* BaAgAuTe2 (Cmme): HSE theoretical electronic band gap 1.22 eV